LDA gives TiNbMoCo (F-43m) a density of states within about 0.2 eV of the Fermi level of 0.677 states/eV per atom and a largest spin moment on one atom of 0.000 μB.
optB88-vdW predicts that GeSe (I4/mmm) (at 2 GPa) has a density of states within about 0.2 eV of the Fermi level of 0.141 states/eV per atom.
r²SCAN predicts that Y2PdGe (Amm2) has a density of states within about 0.2 eV of the Fermi level of 0.431 states/eV per atom, a mean Fermi velocity of 3.799 10⁵ m/s, a Drude plasma energy (mean over directions) of 2.802 eV and a resistivity times mean free path, ρλ (mean over directions) of 27.77 10⁻¹⁶ Ω m².
AM05 predicts that zirconium nickel phosphide (Zr₂NiP) (No. 38) has a density of states within about 0.2 eV of the Fermi level of 0.765 states/eV per atom, a mean Fermi velocity of 2.739 10⁵ m/s, a Drude plasma energy (mean over directions) of 3.024 eV and a resistivity times mean free path, ρλ (mean over directions) of 16.27 10⁻¹⁶ Ω m².